NbCu3 (space group P4/nmm), on the lattice of NbAu3 by r2SCAN meta-GGA => density of states within about 0.2 eV of the Fermi level 0.686 states/eV per atom
Nb1 Ti1 Zn2 (space group P4/mmm), +1% [100] uniaxial strain by HSE12 => density of states within about 0.2 eV of the Fermi level 0.419 states/eV per atom, mean Fermi velocity 5.756 10⁵ m/s, energy relative to the unstrained cell 0.674 meV/atom, uniaxial stress, positive in tension 1.523 GPa
Co1 Ni1 O2 Te2 (space group P4mm), under biaxial strain of -2.4% in the (001) plane by LDA+U => density of states within about 0.2 eV of the Fermi level 0.601 states/eV per atom, spin polarisation near the Fermi level 17.52 %, largest spin moment on one atom 2.004 μB
Au1 Bi3 Co1 (space group P21/m), +2% biaxial (001) strain at constant perpendicular cell length by DFT (PBEsol) => density of states within about 0.2 eV of the Fermi level 0.609 states/eV per atom, energy relative to the unstrained cell 8.321 meV/atom, mean in-plane stress, positive in tension 2.643 GPa
Ge3 S2 Se1 Te3 (space group R3) by HISS => density of states within about 0.2 eV of the Fermi level 0.373 states/eV per atom
Cu1 Mg1 O2 (space group Cmme), -1.5% [010] uniaxial strain by DFT (PBEsol) => density of states within about 0.2 eV of the Fermi level 0.249 states/eV per atom, energy relative to the unstrained cell 1.610 meV/atom, uniaxial stress, positive in tension -3.679 GPa
Bi3 Cs1 Zn4 (space group P4/mmm) by r2SCAN meta-GGA => density of states within about 0.2 eV of the Fermi level 0.109 states/eV per atom
Hf4 Ni1 (space group I4/m), at 6 GPa by r2SCAN meta-GGA => density of states within about 0.2 eV of the Fermi level 1.166 states/eV per atom
Ge4Si3C (space group Pm), -3.6% biaxial strain in the (100) plane by DFT-LDA => density of states within about 0.2 eV of the Fermi level 0.162 states/eV per atom
Au2 Si2 Y1 (space group I4/mmm), lattice fixed to that of YFe2Si2 by HSE06 hybrid DFT => density of states within about 0.2 eV of the Fermi level 0.166 states/eV per atom
S2 Se1 Sn2 Te1 (space group P3m1), lattice fixed to that of Ti2S2SeTe by r²SCAN+rVV10 => density of states within about 0.2 eV of the Fermi level 0.304 states/eV per atom
Ag1 Hf3 (space group P4/mmm) by DFT (PBEsol) => density of states within about 0.2 eV of the Fermi level 0.791 states/eV per atom, shear modulus (Hill average) 55.25 GPa, Young's modulus (Hill average) 143.7 GPa, elastic constant C11 202.4 GPa, elastic constant C12 57.67 GPa, elastic constant C13 99.99 GPa
Mo5 Ta3 (space group Fmmm) by BEEF-vdW => density of states within about 0.2 eV of the Fermi level 0.534 states/eV per atom
C1 Si1 Ti2 (space group P63/mmc), under biaxial strain of +0.5% in the (0001) plane by SCAN (remark: doubtful) => density of states within about 0.2 eV of the Fermi level 0.375 states/eV per atom
Cr1 N3 Sc2 (space group I4/mmm), lattice fixed to that of Sc2TiN3 by r2SCAN meta-GGA => density of states within about 0.2 eV of the Fermi level 0.054 states/eV per atom, spin polarisation near the Fermi level 68.80 %, largest spin moment on one atom 2.598 μB
Si3 Sn1 (space group Cmcm), under biaxial strain of -3% in the (001) plane by AM05 => density of states within about 0.2 eV of the Fermi level 0.111 states/eV per atom